DFT results

We ran DFT-PBEsol on a 3-atom Re cluster on α-cristobalite SiO2(101) with 4.9 single silanols per nm² (lowest form found, unreacted with the surface) (remark: the same calculation in r2SCAN+rVV10 missed its lab check; may include a change of the surface itself; rests on an intact structure that is metastable against reacting with the surface; the flat form isn't level) and found that its island binding energy per atom with respect to well-separated adatoms (> 0 if bound) is 3.31 eV, its E_(N−1) + E$_1$ − E$_N$ (adsorbed clusters and isolated adatom) is 4.54 eV, its E/atom above the bulk metal is 5.12 eV and its binding energy per atom relative to free atoms (positive = bound) is 3.67 eV.
We ran RPBE on r2SCAN geometries on one impact of a neutral 25 eV C atom on monoclinic-phase HfO$_2$($\bar{1}$11) without adsorbates (0 K slab, normal-incidence trajectory whose line lies 0.80 Å from O 1.2 Å under the top and 1.59 Å from Hf 1.2 Å under the top, taken at the projectile's force maximum) (remark: not checked against measurements; one trajectory, not a mean) and found that its potential energy relative to the slab at rest and the projectile at infinity is 9.80 eV.